DFT results

With HSE06 hybrid DFT, we obtain for rhombohedral YCo2NiGa4 in R-3m a mean density of states in a window of roughly ±0.2 eV centred on E_F of 0.372 states/eV per atom.
With HSE06+BSE, we obtain for hexagonal Ne (neon) in P6_3/mmc (pressurized to 1.5 GPa) a lowest direct exciton binding energy of 3.708 eV, an excitation energy of the lowest-lying bright excitonic state of 11.37 eV and a 589 nm refractive index with excitonic contributions included of 1.185. When Ne (solid, Fm-3m) at ambient pressure is measured, the exciton binding energy is 4.12 eV (n=1 bulk exciton, J=1/2, gap minus n=1 energy).
Calculations on hexagonal VCrPt6 in P-6m2 with GGA-PBEsol yield a lowest zone-center optical phonon frequency (negative if imaginary) of 49.06 cm-1.
Calculations on hexagonal Ti3Co3GeSi2 in P-6 with r2SCAN meta-GGA yield a formation energy from the elements of -0.7 eV per atom.